First-principles data

PBEsol ΔSCF on r²SCAN+rVV10 geometries run on bare monoclinic HfO2(001), surface Hf atom (bonded to 4 O, and to 2 Cl of the adsorbate; 0.8 Å below the adsorbate-free surface's top heavy atom) beside intact adsorbed HfCl4, coverage 0.95 per nm² (remark: its lab check passed, but had no case like this; the surface is metastable, as it has a lower form; partly dissociated, with a bond stretched by over 18%; its calibration, in a metal, may not carry over; a bond of the surface opens; less sure for a transition metal in a compound) finished: BE(Hf 4f7/2) relative to E_vac of the surface prior to adsorption (single-line experimental calibration) = 22.03 eV